Calculated properties

formula	space group	system	method	remark	result	experiment
cubic Na8GeAs4	Fd-3m	neodymium incorporated on the sodium sublattice, site 16c at 0 0 0, in the growth that favours it most	r2SCAN with HSE06 band edges	further charges may be stable	formation energy (EF = Eg/2) 0.35 eV	-
cassiterite (SnO2)	-	sodium incorporated on the tin sublattice	r2SCAN with HSE06 band edges	further charges may be stable	E(0/−) - E_VBM 0.99 eV; E_CBM - E(0/−) 1.85 eV; E(2−/3−) - E_VBM 2.10 eV; E_CBM - E(2−/3−) 0.74 eV	-
4H-SiC	-	pair made of nitrogen incorporated on the carbon sublattice and sulfur incorporated on the carbon sublattice	HSE06	at or just beyond a band edge in HSE06	E(0/−) - E_VBM 3.16 eV; E_CBM - E(0/−) -0.02 eV	-
SrSnO3	Imma	self-trapped electron	r2SCAN	The perfect crystal gains by a distortion that a defect or a carrier set off in another calculation, so it is probably unstable at 0 K, and these numbers are for the undistorted form; no self-trapped carrier was found	polaron binding energy 0.00 eV	-
M-Nb2O5(110) slab	-	terminated by 4 O, with 3 O beneath, from the bulk band edges	r2SCAN	-	valence band maximum below the vacuum level 6.45 eV	Nb2O5 (phase not stated): ionisation energy 7.79 eV
Cu2Cd0.5Co0.5SnS4	I-42m	randomly substituted solid solution	r2SCAN	-	formation enthalpy -0.49 eV atom⁻¹	-
tetragonal Be12Nb(110) slab	I4/mmm	terminated by a half-occupied layer of Be, with 2 Be and 2 Be beneath	r2SCAN	-	direction-averaged surface stress (tensile positive) 2.3 N/m	-
orthorhombic GaInZnO4	Cmcm	magnesium incorporated on the gallium sublattice, in the growth that favours it most	r2SCAN with HSE06 band edges	further charges may be stable	formation energy (charge 0, Fermi level at VBM) 1.36 eV; formation energy (charge -1, Fermi level at VBM) 2.63 eV	-
beta-Lu2Si2O7	-	oxygen interstitial	HSE06	-	E(2+/+) - E_VBM 0.10 eV; E_CBM - E(2+/+) 6.44 eV; E(+/0) - E_VBM 1.37 eV; E_CBM - E(+/0) 5.16 eV; E(0/2−) - E_VBM 2.73 eV; E_CBM - E(0/2−) 3.81 eV	-
monoclinic Sc2SrF8	C2/m	scandium vacancy	r2SCAN with HSE06 band edges	further charges may be stable	spectral width of the emission at room temperature (e⁻ capture, initial q = -2) 0.91 eV	-
orthorhombic Ti2CuLa5O7S5(101) slab	Pnma	terminated by S (out of LaS), with La (out of LaS) and OS beneath	r2SCAN	-	occupied surface-state energy referenced to the valence band top 0.14 eV; energy of the lowest unoccupied surface state below the CBM 0.16 eV; direction-averaged surface stress (tensile positive) 1.3 N/m	-
SrCu2S2	Pnma	(001) surface, ending in SrS over Cu, from the bulk band edges	r2SCAN	-	valence band maximum below the vacuum level 3.06 eV	-
C6H8CdI2N4	C2/c	(001) surface, ending in H over CH	r2SCAN+rVV10	-	surface energy γ 0.13 J/m^2	-
tetragonal scheelite VBiO4(001) slab	-	terminated by 2 O, with BiV beneath, from the bulk band edges	r2SCAN	-	valence band maximum below the vacuum level 7.43 eV	-
Sr3EuRhO6	R-3c	(10-11) surface, ending in O over SrEu, from the bulk band edges	r2SCAN	-	EA 2.28 eV	-
V0.5Mn0.5B	Cmcm	random alloy	r2SCAN	-	formation enthalpy -0.64 eV atom⁻¹	-